DFT results

Calculations on Be on B's site next to O on N's site in h-BN (P63/mmc) (at the measured lattice, charge 0) with DFT (r2SCAN) yield a q<sub>Bader</sub>(B) for one atom 3.6 Å from the defect center of 2.22 e and a q<sub>Bader</sub>(N) for one atom 3.7 Å from the defect center of -2.22 e.

With DFT (r2SCAN), we obtain for interstitial B in PtAl2 (Fm-3m) (most stable site, B takes a site of Pt and pushes that atom out, B next to 8 Al, host Pt displaced off the lattice sites) a Bader charge on B of -3.01 e and a Bader atomic volume of boron of 24.3 Å3.

Calculations on an additional B atom in a-Ta<sub>36</sub>Si<sub>14</sub>N<sub>50</sub> (in one cell, at the most stable site, with nearby atoms N 1.44, N 1.52, N 1.53, Si 2.19, Ta 2.58, Ta 2.71, Ta 2.95 Å away) with DFT (r2SCAN) (remark: a learned potential made the glass) yield a Bader charge on B of 2.06 e, an approximate partial atomic volume of boron of 4.1 Å3 and a largest displacement of any host atom (here N) of 0.48 Å.

With r²SCAN (VASP), we obtain for boron interstitial at a coherent twin boundary (CTB) lying on (111) in Ag (Fm-3m) a Bader charge on B at the most stable fault site of 0.0 e, a distance from B to its nearest Ag neighbour at the most energetically favourable site in the fault of 2.182 Å, a Q<sub>Bader</sub>(B), far from the fault of 0.0 e, a d<sub>min</sub>(B–Ag) far from the fault of 2.180 Å and a relaxation volume far from the fault of 5.2 Å3.

Calculations on an additional B atom in a-Ti<sub>35</sub>Si<sub>22</sub>N<sub>43</sub> (in one cell, at the highest saddle of the easiest endless path, with nearby atoms N 1.44, Ti 2.14, Ti 2.23, Ti 2.30 Å away) with DFT (r2SCAN) (remark: a learned potential made the glass) yield a Bader charge on B of 0.07 e, an approximate partial atomic volume of boron of 4.1 Å3 and a largest displacement of any host atom (here Si) of 0.58 Å.